Computed values

Crystal & Space group & System & experiment & Method & Remark & Ionization potential (IP) [eV] \\
\hline
ordered Ga$_{0.2}$Al$_{0.8}$P$_{0.2}$As$_{0.8}$ (11$\bar{2}$0) surface & R3m & 4.0 Å thick & - & PBEsol0 & - & 6.48 \\
SnMg$_{2}$S$_{3}$ (10$\bar{1}$0) surface & P$\bar{3}$m1 & 13.1 Å thick & - & DFT-r2SCAN & - & 4.32 \\
TiSiO4 & Pmn21 & (100) surface, 7.0 Å film & - & DFT-PBEsol & - & 5.91 \\
Ga$_{2}$In$_{4}$Se$_{5}$S & - & neutral Ga-on-In antisite (site 2 of 4) in a sheet, supercell of 36 atoms & - & HSE06@PBE & doubtful & 6.32 \\
ZrSSe & P3m1 & freestanding sheet, N = 2 layers & - & rSCAN & doubtful & 6.06 \\
ordered PtSe$_{0.75}$S$_{0.75}$Te$_{0.5}$ & - & freestanding sheet & - & DFT (LDA) & doubtful & 5.07 \\
InAlN2 & Pna21 & (010) surface, 10.0 Å film & - & LAK & - & 5.70 \\
GeSiO4 & P21212 & (010) surface, 4.7 Å film & - & DFT-PBEsol & - & 7.69 \\
Zn$_{2}$CdSSe$_{2}$ (11$\bar{2}$0) surface & P3m1 & 10.1 Å thick & - & PBEsol+D3 & - & 5.74 \\
KO$_{3}$Br (11$\bar{2}$0) surface & R3m & 18.1 Å thick & - & DFT-PBE & - & 6.38 \\
Ge (110) surface & - & 8.1 Å film with H-terminated surfaces & - & DFT-PBE & - & 4.50 \\
Mo2S3Se & P21/m & sheet, 1 layer & - & optB88-vdW & doubtful & 6.07 \\
PbBrI & R3m & freestanding sheet, N = 3 layers & - & rev-vdW-DF2 & doubtful & 6.33 \\
AlKTe$_{2}$ (101) surface & I4/mcm & 8.0 Å thick & - & HSE06@PBE & - & 5.19 \\
CoLaSi (100) surface & P4/nmm & 4.1 Å thick & - & vdW-DF-C09 & - & 2.90 \\
Nb$_{2}$O$_{5}$ (010) surface & Pmmn & 6.4 Å thick & Nb2O5 (phase not stated): ionisation energy = 7.79 eV & DFT-PBEsol & - & 5.82 \\
ordered Ga$_{0.5}$Al$_{0.5}$As (010) surface & Cm & 10.1 Å thick & - & DFT-PBEsol & - & 5.16 \\
tetragonal SiS$_{2}$ (110) surface & I$\bar{4}$2d & 17.1 Å thick & - & PBE0@PBE & - & 7.81 \\
Si$_{2}$COS (010) surface & Cc & 6.2 Å thick & - & DFT-PBE & - & 6.18 \\
alpha-cristobalite SiO$_{2}$ (001) surface & P4$_{1}$2$_{1}$2 & 5.3 Å thick & SiO2 (amorphous): ionisation energy = 9.4 eV & DFT (LDA) & - & 7.95 \\
Tl$_{3}$Br$_{2}$I (11$\bar{2}$0) surface & P$\bar{6}$m2 & 9.1 Å thick & - & DFT-PBEsol & - & 5.14 \\
BiSbSe$_{2}$Te & R3m & freestanding sheet, N = 3 layers & - & optB86b-vdW & - & 5.42 \\
ordered In$_{0.25}$Ga$_{0.25}$Al$_{0.5}$N (11$\bar{2}$0) surface & P3m1 & 8.1 Å thick & - & HSE06@PBE & - & 6.20 \\
ordered Ga$_{0.5}$Al$_{0.5}$Te & P3m1 & freestanding sheet, N = 3 layers & - & PBE+D3 & doubtful & 4.81 \\